Calculated properties

* shandite-type Tl2Pd3S2(0001) surface: r2SCAN+rVV10 work function 4.62 eV
* AlNiTa4(102) surface in P4/mcc, non-spin-polarized: DFT-r2SCAN work function 4.10 eV
* Ac4N3 in R-3m, (01-15) surface: DFT-r2SCAN work function 2.65 eV
* AsTe3(10-14) surface in R-3m: r2SCAN+rVV10 work function 4.65 eV
* SrCu4Si3 in P4/mmm, (102) surface: DFT-r2SCAN work function 3.81 eV
* Sn6CsTe8(110) surface in Immm: r2SCAN+rVV10 work function 4.05 eV
* Al2Pt5Y(116) surface in I4/mmm: DFT-r2SCAN work function 4.46 eV
* Ir2Hf2La(103) surface in I4/mmm: DFT-r2SCAN work function 3.31 eV
* Fe5B3(101) surface in I4/mcm: DFT-r2SCAN work function 4.59 eV
* In3Y6O2(001) surface in I4/mmm: DFT-r2SCAN work function 3.16 eV
* Hg6Th(001) surface in P4/mmm: DFT-r2SCAN work function 3.74 eV
* YRu3B2 in P6/mmm, (21-30) surface: DFT-r2SCAN work function 3.61 eV